First-principles data

1. wurtzite AlN, complex formed by Sc incorporated on the Al sublattice and a N-site vacancy (Sc_Al–V_N), charge 0, spin 1/2, about Cs symmetry, nucleus: N with 4 Al at 1.87 to 1.89 Å, 3.62 Å from the atom with the most spin, mean of 2 alike: r2SCAN on HSE06 geometries quadrupole coupling eQVzz/h of ¹⁴N -0.14 MHz, net spin on the atom (in its Voronoi cell) 0.055 electrons
2. hexagonal BN, Mg incorporated on the B sublattice (Mg_B), at the measured lattice, charge 0, spin 1/2, about C1 symmetry, nucleus: N with 2 B at 1.42 to 1.43 Å and 1 Mg at 1.99 Å, with the most spin: r2SCAN on HSE06 geometries quadrupole coupling eQVzz/h of ¹⁴N 2.81 MHz, net spin on the atom (in its Voronoi cell) 0.558 electrons